Within r2SCAN meta-GGA, CuZnAl [Pnma, no. 62] is found to have a bare intraband plasma frequency ħω_p of 7.43 eV, a minimum unscreened plasma energy over polarizations of 6.58 eV, a lowest plasmon energy ħω_pl of 14.13 eV, a −ε′/ε″ (633 nm) of 0.78, a total solar absorptance of an opaque surface of 27 % and a visible light transmission (VLT) through a 10 nm film of 27 %.
Within r2SCAN meta-GGA, WCrIr6 [P4/mmm] is found to have a bare intraband plasma frequency ħω_p of 5.90 eV, a total solar absorptance of an opaque surface of 34 %, a visible light transmission (VLT) through a 10 nm film of 9 %, a width of the hyperbolic region of 0.00 eV and a ⟨ε2^inter⟩ (800–2500 nm) of 48.
Within r2SCAN meta-GGA, SrAg4F12 [Im-3m, no. 229] is found to have a bare intraband plasma frequency ħω_p of 3.63 eV, a lowest plasmon energy ħω_pl of 3.62 eV, a spectral width of the transmission window above the plasmon of 7.89 eV, a −ε′/ε″ (633 nm) of 3.9, a total solar absorptance of an opaque surface of 30 % and a visible light transmission (VLT) through a 10 nm film of 88 %.
Within r2SCAN meta-GGA, Ca6Mg5Ag [Cmmm, no. 65] is found to have a bare intraband plasma frequency ħω_p of 4.73 eV, a minimum unscreened plasma energy over polarizations of 4.43 eV, a lowest plasmon energy ħω_pl of 9.67 eV, a −ε′/ε″ (633 nm) of 0.81, a total solar absorptance of an opaque surface of 29 % and a visible light transmission (VLT) through a 10 nm film of 44 %.
perovskite-type Sc3InB was studied in r2SCAN meta-GGA, where its bare intraband plasma frequency ħω_p equals 2.76 eV, its lowest plasmon energy ħω_pl equals 7.67 eV, its total solar absorptance of an opaque surface equals 51 %, its visible light transmission (VLT) through a 10 nm film equals 28 % and its ⟨ε2^inter⟩ (800–2500 nm) equals 23.
Within r²SCAN+rVV10, Pd3RhTe8 [C2/m, no. 12] is found to have a bare intraband plasma frequency ħω_p of 3.85 eV, a minimum unscreened plasma energy over polarizations of 3.23 eV, a lowest plasmon energy ħω_pl of 18.44 eV, a −ε′/ε″ (633 nm) of 0.53, a total solar absorptance of an opaque surface of 31 % and a visible light transmission (VLT) through a 10 nm film of 20 %.
Within r2SCAN meta-GGA, Zr2NbGa [P4/mmm] is found to have a bare intraband plasma frequency ħω_p of 4.56 eV, a minimum unscreened plasma energy over polarizations of 3.11 eV, a lowest plasmon energy ħω_pl of 17.39 eV, a total solar absorptance of an opaque surface of 41 %, a visible light transmission (VLT) through a 10 nm film of 22 % and a width of the hyperbolic region of 0.00 eV.
Within r2SCAN meta-GGA, Ca4PdAg3 [Pmm2, no. 25] is found to have a bare intraband plasma frequency ħω_p of 4.34 eV, a minimum unscreened plasma energy over polarizations of 3.59 eV, a lowest plasmon energy ħω_pl of 8.49 eV, a −ε′/ε″ (633 nm) of 0.95, a total solar absorptance of an opaque surface of 33 % and a visible light transmission (VLT) through a 10 nm film of 42 %.